We ran r²SCAN on the Al-C pair (Al on Ru's site and interstitial C) in Ru (space group P63/mmc) (96-site supercell, 3.33 Å apart, sharing 3 host neighbours, C beside 6 Ru) and found that its change in the relaxation volume on pairing is -0.2 Å³, its largest displacement of a host atom is 0.11 Å, its Bader charge of Al is 2.01 e, its shortest Al-Ru distance is 2.64 Å, its displacement of Al off the lattice site is 0.04 Å and its Bader charge of C is -0.84 e. We ran HSE06+rVV10 on r2SCAN+rVV10 geometries on Ag adatom on free-standing O-doped 1H-MoSe₂ monolayer (one upper-face Se replaced by O) (remark: not checked against measurements) and found that its barrier to pass through the sheet from where it lands (from above) is 3.57 eV and its barrier to pass through the sheet from where it lands (from below) is 3.48 eV. When the gas-phase reaction NbF5(NH3) → NbF5 + NH3 is calculated with ωB97M-V//PBE0-D3(BJ) (remark: not checked against measurements), the bond dissociation enthalpy at 298 K is 116.4 kJ/mol, the Gibbs energy of reaction at 298 K and 1 bar is 73 kJ/mol, the Gibbs energy of reaction at 500 K and 1 bar is 43 kJ/mol and the Gibbs energy of reaction at 700 K and 1 bar is 15 kJ/mol. When a shorted capacitor of polar (Pca21) Hf0.5Zr0.5O2 (111) between Ru(0001) electrodes (6 cation planes thick, ordered alloy, hcp Ru strained to fit the film, abrupt single-domain model, polarization counted from cubic fluorite, with La in place of all the outermost cations and 1/2 O removed for each outermost cation at its top interface, polarized away from the top interface) is calculated with HSE06 band edges on the r2SCAN+rVV10 line-up (remark: this method missed its lab check), the electron barrier (interface that the polarization points away from) is 2.87 eV, the electron barrier (interface that the polarization points toward) is 2.40 eV, the hole barrier (interface that the polarization points away from) is 2.84 eV and the hole barrier (interface that the polarization points toward) is 3.32 eV. When the reaction TiCpCl3* + SiI3* → TiCpCl2* + SiClI3* on Si-terminated TiSi(210) (axes b < c < a) is calculated with RPBE//rev-vdW-DF2 (remark: an adsorbate has partly split; a lower path, on which other bonds change too, may exist; a much lower path may exist; further bonds break past the saddle), the activation barrier from the separately adsorbed reactants is 1.08 eV. We ran PW6B95-D3(BJ)//ωB97X-D3(BJ) on the reactant complex of the gas-phase insertion Pt(CH3)2(cod) + SiCl2 → Pt(SiCl2CH3)(CH3)(cod) (singlet; cod: 1,5-cyclooctadiene) (remark: not checked against measurements) and found that its enthalpy at 298 K relative to the separated reactants is -68.8 kJ/mol. We ran r2SCAN ΔSCF on an In atom (neighbours O at 2.06, 2.10, 2.11, 2.25 and 2.25 Å; nearest metal Zn at 3.14 Å) in amorphous mixed oxide of indium, gallium and zinc in the atomic proportions 1:2:1 (sample 3, generated by quenching, no defect introduced) (remark: not checked against measurements; a learned potential made the glass) and found that its core-level In 3d binding-energy shift (relative to its element's mean in the defect-free film) is 0.02 eV. We ran HSE on H interstitial in amorphous In-Ga-O (In:Ga = 2:1) (site average) (remark: a learned potential made the glass; not checked against measurements; in r2SCAN it would probably ionise first at some sites) and found that its lowest single-hop barrier (charge -1, H moves among the metals) is 0.80 eV. When Ru(CO)₂(PF₃)⁻ formation through loss of neutral CO in DEA to gaseous Ru(CO)₃(PF₃) is calculated with B2GP-PLYP-D3(BJ)//ωB97X-D3(BJ) (remark: not checked against measurements), the thermochemical threshold energy at 0 K is -0.35 eV. We ran r²SCAN on a Ga atom (neighbours O at 1.85, 1.85 and 1.86 Å; H at 1.59 Å; nearest metal Ga at 3.22 Å; 1.59 Å from the defect) at an O vacancy holding one H (charge +1; as H on metal; the missing O was bonded to 2 In, 1 Ga and 1 Zn; nearest metals Ga at 1.9 Å, In at 2.4 Å, In at 2.5 Å, Zn at 2.6 Å and In at 3.4 Å) in amorphous mixed oxide of indium, gallium and zinc in the atomic proportions 3:1:1 (remark: such values missed their lab check; a learned potential made the glass) and found that its quadrupole coupling C_Q of ⁷¹Ga is 10.9 MHz and its field-gradient asymmetry η is 0.52. When the gas-phase dissociation Mo(NtBu)Br → MoBr + NtBu is calculated with B2GP-PLYP-D3(BJ)//ωB97X-D3(BJ) (remark: not checked against measurements), the bond dissociation energy at 0 K is 4.89 eV. When the reaction SiClF* → SiCl* + F* on Si-terminated tetragonal WSi2(112) is calculated with RPBE//rev-vdW-DF2 (remark: not checked against measurements), the reaction energy (each species adsorbed separately) is -0.30 eV. We ran r2SCAN+rVV10 on the reaction H* + Br* → HBr(g) (recombinative desorption) at the two atoms of one dimer (Si-H and Ge-Br) on otherwise H-terminated Si(001)-(2×1) (cell cross-section 2.36 nm² parallel to the surface) (remark: not checked against measurements) and found that its reaction energy (to the separated products) is 2.70 eV, its reaction energy (to the adsorbed products, before desorption) is 2.50 eV and its desorption energy of the gaseous product is 0.20 eV. When the gas-phase reaction CoCp2 → CoCp + Cp is calculated with PBE0-D3(BJ) (remark: not checked against measurements; a ground state's spin is unsure), the reaction enthalpy at 298 K is 346.0 kJ/mol and the reaction entropy at 298 K and 1 bar is 197 J/(mol K). We ran PBE0-D3(BJ)//ωB97X-D3(BJ) on the gas-phase dissociative ionization e⁻ + Mg(NMe2)(OH) → Mg(NMe2)⁺ + OH + 2 e⁻ (remark: not checked against measurements; a ground state's spin is unsure) and found that its thermochemical threshold energy at 0 K is 11.18 eV. When Zn(C₂H₅)₂* → Zn(C₂H₅)* + C₂H₅* on Rh(111) precovered with 6.0 Cl atoms/nm² (1.01 nm² of surface per periodic cell) is calculated with r2SCAN+rVV10//rev-vdW-DF2 (remark: the same calculation in rev-vdW-DF2 missed its lab check on clean surfaces' barriers; the slab's lower magnetic state isn't used), the activation barrier from the adsorbed reactant is 0.02 eV.